crystal & space group & system & theory & remark & result & measured \\
\hline
TaTiSi$_{2}$ (100) surface & Immm, orthorhombic & d$_{slab}$ = 3.5 Å & PBEsol & - & surface energy 2.26 J/m2 & - \\
Co$_{2}$LaGe$_{2}$ (101) surface & I4/mmm, tetragonal & d$_{slab}$ = 11.4 Å & PBE & - & mean distance to the nearest neighbour 2.428 Å; distance between the film's outermost nuclei 10.51 Å; shortest distance between two atoms 2.226 Å & - \\
VCrSe2 & P-3m1 & (10-10) surface, 6.3 Å film & vdW-DF-cx & not the ground state & calculated band gap 0.00 eV & - \\
Pd$_{6}$AlBBi & P-6, hexagonal & neutral Pd-site vacancy (VPd) (8-fold site), 27 atoms per supercell, pure elements as reference & MACE-MPA-0 (machine-learned potential) & - & formation energy 0.91 eV & - \\
Ta$_{3}$Hf$_{2}$C$_{5}$ (110) surface & I4/mmm, tetragonal & d$_{slab}$ = 4.5 Å & r2SCAN+rVV10 & doubtful: it includes the strain energy of another functional's geometry & surface energy 2.21 J/m2 & - \\
LiSbTe$_{2}$ (10-10) surface & P-3m1, trigonal & d$_{slab}$ = 14.8 Å & r2SCAN & - & calculated smallest direct gap 1.169 eV & - \\
ZrHfN$_{2}$ (11-20) surface & P-6m2, hexagonal & d$_{slab}$ = 9.4 Å & PBE & - & work function 3.85 eV & - \\
ZnMgO$_{2}$ (11-20) surface & P3m1, trigonal & d$_{slab}$ = 8.2 Å & LDA & - & ionization energy 6.02 eV & - \\
ZnSiPAs (11-20) surface & R3m, rhombohedral & d$_{slab}$ = 9.7 Å & PBEsol & doubtful: it includes the strain energy of another functional's geometry & surface energy 0.52 J/m2 & - \\
NbO2 & P63/mmc & sheet, 4 layers & PBE+D3(BJ) & - & cleavage energy 0.50 J/m2 & - \\
In & - & (001)-oriented slab, about 13 Å thick, with tin in place of the outermost indium & PBEsol & - & work function 4.03 eV & - \\
Sb8Se5S7 & Pm & neutral Se vacancy (site 3 of 5), 40-atom cell, from the pure elements & PBE+D3(BJ) & - & formation energy 1.60 eV & - \\
SiH & P-3m1 & sheet, 1 layer & HSE06@PBE & - & electron affinity 2.59 eV & - \\
GeSi$_{2}$ (11-20) surface & P3m1, trigonal & H-passivated thin film, t = 3.9 Å & PBEsol & - & electron affinity 2.95 eV & - \\
HfSiN2O & P21 & Bi substituting for Si, 1 in 6 & PBEsol & - & net spin moment of the cell 0.999 μB; largest spin moment on one atom 0.241 μB & - \\
AlScO$_{3}$ & C2/m, monoclinic & - & MACE-MPA-0+D3(BJ) (machine-learned potential) & - & shear modulus (Hill average) 81.07 GPa; Young's modulus (Hill average) 208.9 GPa; highest zone-centre vibration of the computed cell 758.2 cm⁻¹; Poisson's ratio (Hill average) 0.288; longitudinal speed of sound in a polycrystal 8.807 km/s; transverse speed of sound in a polycrystal 4.803 km/s & AlScO3 (Pnma): longitudinal speed of sound = 9.25 km/s (polycrystal, bulk density 4.15 g/cm3); AlScO3 (perovskite, Pnma): shear modulus = 140 GPa (isotropic aggregate value), transverse speed of sound = 5.72 km/s (isotropic aggregate) \\